crystal, system, method, remark, ¹⁷O quadrupolar coupling constant C_Q [MHz]
a-InGaZnO4, "O atom (bonded to 1 In, 1 Ga and 1 Zn; to 1 In, 1 Ga and 2 Zn without the defect; 1.64 Å from the defect) at interstitial H (charge -1; as a hydroxyl; nearest metals Zn at 2.2 Å, Zn at 2.4 Å, In at 2.8 Å, Ga at 2.9 Å and Zn at 3.1 Å)", LAK on r2SCAN geometries, "such values missed their lab check; a learned potential made the glass; metals trap two of the electrons, and in HSE06 such forms are almost never as stable as charge +1; includes a lasting rearrangement of the glass", -2.75